Simulation summary

Calculations on In$_{2}$PtK$_{4}$ [P$\bar{3}$m1, no. 164] with r2SCAN+rVV10 yield a magnetic moment per atom of 0.0 μ_B/atom.
With DFT-r2SCAN, we obtain for Al$_{44}$ThLiSi$_{14}$ [P4/m, no. 83] a calculated E$_{gap}$ of 0.0 eV.
With DFT-r2SCAN, we obtain for MgZr2N3 [Pnma] a calculated E$_{gap}$ of 0.0 eV.
Calculations on ordered In$_{1.5}$Al$_{0.5}$O$_{3}$ [R$\bar{3}$, no. 148] with DFT-r2SCAN yield a formation energy from the elements of -2.2 eV atom⁻¹.
Calculations on Ti$_{2}$SiTe$_{6}$ [P$\bar{3}$1m, no. 162] with r2SCAN+rVV10 yield a G of 15 GPa and a Young's modulus of 39 GPa.
With DFT-r2SCAN, we obtain for Al$_{2}$Ni$_{5}$Co [I4/mmm, no. 139] a highest magnetic moment on any atom of 1.68 μB, a saturation magnetic polarisation J$_{s}$ of 0.39 T, a magnitude of the spin polarization at the Fermi level of 69 % and a ferromagnetic stabilization energy relative to the lowest competing magnetic order of 81 meV per magnetic atom.
With DFT-r2SCAN, we obtain for Sr3MoO6 [P1] (element: O) a formation energy of a surface O vacancy of 3.14 eV.
Calculations on a (20$\bar{1}$)-oriented Ge$_{3}$SbAs$_{2}$ surface [C2/m, no. 12] with r2SCAN+rVV10 yield a surface energy of 0.2 J m⁻².